We ran r2SCAN meta-GGA on tetragonal ordered Zr₀.₅Ti₀.₅PtSi in P4̄m2, no. 115 (under biaxial strain of -3% in the (001) plane) and found that its energy difference ΔE with respect to the unstrained lattice is 24.35 meV atom⁻¹ and its avg. in-plane stress (+ = tension) is -7.278 GPa.
When rhombohedral Al₄CdP₄Te in R3m, no. 160 (uniaxial strain ε = +1% along [112̄0]) is calculated with GGA-PBEsol, the energy difference ΔE with respect to the unstrained lattice is 0.693 meV atom⁻¹ and the applied uniaxial stress (σ > 0 for tension) is 0.979 GPa.
We ran optB88-vdW on Hf3S3SeTe2 in P31m (+2.25% shear strain between [11-20] and [0001]) and found that its energy difference ΔE with respect to the unstrained lattice is 0.379 meV atom⁻¹ and its shear stress is 0.204 GPa.
We ran MACE-MPA-0 (machine-learned potential) on rhombohedral CaIn₂O₆Sn in R3, no. 146 ((101̄0) in-plane biaxial strain of +1.5%, no out-of-plane cell relaxation) and found that its energy difference ΔE with respect to the unstrained lattice is 5.390 meV atom⁻¹ and its avg. in-plane stress (+ = tension) is 4.108 GPa.
When rhombohedral ordered In₀.₂₅Ga₀.₇₅P₀.₂₅As₀.₇₅ in R3m, no. 160 (uniaxial strain ε = +1% along [11̄00]) is calculated with r2SCAN meta-GGA, the energy difference ΔE with respect to the unstrained lattice is 0.801 meV atom⁻¹ and the applied uniaxial stress (σ > 0 for tension) is 1.091 GPa.
When Cu2HgSnTe4 in I-42m (+2.25% shear strain between [110] and [001]) is calculated with GGA-PBEsol, the energy difference ΔE with respect to the unstrained lattice is 1.287 meV atom⁻¹ and the shear stress is 0.623 GPa.
We ran MACE-MPA-0 (machine-learned potential) on CrB-type nickel monoboride (uniaxial strain ε = -4.5% along [010]) and found that its energy difference ΔE with respect to the unstrained lattice is 20.24 meV atom⁻¹ and its applied uniaxial stress (σ > 0 for tension) is -18.30 GPa.
We ran GGA-PBEsol on tetragonal ordered TiPtGe₀.₅Si₀.₅ in P4̄m2, no. 115 (under biaxial strain of +1.2% in the (001) plane) and found that its energy difference ΔE with respect to the unstrained lattice is 2.865 meV atom⁻¹ and its avg. in-plane stress (+ = tension) is 2.431 GPa.
We ran r2SCAN+D3(BJ) on tetragonal magnesium selenide in P4₂/mnm, no. 136 (under biaxial strain of +0.8% in the (100) plane) and found that its energy difference ΔE with respect to the unstrained lattice is -0.187 meV atom⁻¹ and its avg. in-plane stress (+ = tension) is -0.063 GPa.
When MnNi7 in Fm-3m (-2.25% biaxial strain in the (001) plane, other dimensions held) is calculated with MACE-MPA-0 (machine-learned potential), the energy difference ΔE with respect to the unstrained lattice is 16.78 meV atom⁻¹ and the avg. in-plane stress (+ = tension) is -11.46 GPa.
We ran GGA-PBEsol on trigonal AlAs₆In₅ in P3m1, no. 156 (uniaxial strain ε = -1.5% along [11̄00]) and found that its energy difference ΔE with respect to the unstrained lattice is 1.269 meV atom⁻¹ and its applied uniaxial stress (σ > 0 for tension) is -1.049 GPa.
We ran GGA-PBEsol on CdZn3S3Te in P3m1 (+0.75% uniaxial strain along [1-100]) and found that its energy difference ΔE with respect to the unstrained lattice is 0.277 meV atom⁻¹ and its applied uniaxial stress (σ > 0 for tension) is 0.522 GPa.
We ran DFT-LDA on tetragonal O₄SnTi in I4̄m2, no. 119 (under biaxial strain of +3% in the (001) plane) and found that its energy difference ΔE with respect to the unstrained lattice is 16.85 meV atom⁻¹ and its avg. in-plane stress (+ = tension) is 7.366 GPa.
We ran HSE06 hybrid DFT on orthorhombic copper germanium selenide in Imm2, no. 44 (under biaxial strain of -1% in the (010) plane) and found that its energy difference ΔE with respect to the unstrained lattice is 1.648 meV atom⁻¹ and its avg. in-plane stress (+ = tension) is -1.228 GPa.
We ran r2SCAN+rVV10 on monoclinic I₄In₂Sr in C2/m, no. 12 (under biaxial strain of -1.6% in the (010) plane) and found that its energy difference ΔE with respect to the unstrained lattice is 1.409 meV atom⁻¹ and its avg. in-plane stress (+ = tension) is -0.347 GPa.
We ran r2SCAN meta-GGA on LaAgCdSb2 in P3m1 (+1.5% shear strain between [11-20] and [1-100]) and found that its energy difference ΔE with respect to the unstrained lattice is 0.638 meV atom⁻¹ and its shear stress is 0.474 GPa.
We ran r2SCAN+rVV10 on hexagonal ordered W₀.₇₅Mo₀.₂₅Se₂ in P6̄m2, no. 187 (under biaxial strain of -1.2% in the (0001) plane) and found that its energy difference ΔE with respect to the unstrained lattice is 4.505 meV atom⁻¹ and its avg. in-plane stress (+ = tension) is -2.967 GPa.
When orthorhombic ordered Ta₀.₅Nb₀.₅Bi in Pmm2, no. 25 (under biaxial strain of +2% in the (010) plane) is calculated with HISS (remark: doubtful), the energy difference ΔE with respect to the unstrained lattice is 6.575 meV atom⁻¹.
When orthorhombic Ba₃O₇Sn₂ in Cmmm, no. 65 (under biaxial strain of -1% in the (001) plane) is calculated with GGA-PBEsol, the energy difference ΔE with respect to the unstrained lattice is 1.718 meV atom⁻¹ and the avg. in-plane stress (+ = tension) is -1.840 GPa.
When orthorhombic cadmium diphosphide (uniaxial strain ε = -1% along [010]) is calculated with PBEsol+D3(BJ), the energy difference ΔE with respect to the unstrained lattice is 0.433 meV atom⁻¹ and the applied uniaxial stress (σ > 0 for tension) is -0.567 GPa.
When tetragonal ordered InAs₀.₅P₀.₂₅Sb₀.₂₅ in I4̄, no. 82 ((001) in-plane biaxial strain of +2%, no out-of-plane cell relaxation) is calculated with HSE06 hybrid DFT, the energy difference ΔE with respect to the unstrained lattice is 8.927 meV atom⁻¹ and the avg. in-plane stress (+ = tension) is 2.554 GPa.
We ran rSCAN on tetragonal Br₄Rb₂Se in I4/mmm, no. 139 ((110) in-plane biaxial strain of +2%, no out-of-plane cell relaxation) and found that its energy difference ΔE with respect to the unstrained lattice is 1.874 meV atom⁻¹ and its avg. in-plane stress (+ = tension) is 0.423 GPa.
We ran SevenNet-0 (machine-learned potential) on monoclinic Ba₃LaO₄ in C2/m, no. 12 (under biaxial strain of -1.5% in the (001) plane) and found that its energy difference ΔE with respect to the unstrained lattice is 3.060 meV atom⁻¹ and its avg. in-plane stress (+ = tension) is -1.602 GPa.
We ran AM05 on Cu2ZnSiS4 in Pmn21 (+1.5% uniaxial strain along [001]) and found that its energy difference ΔE with respect to the unstrained lattice is 1.780 meV atom⁻¹ and its applied uniaxial stress (σ > 0 for tension) is 2.088 GPa.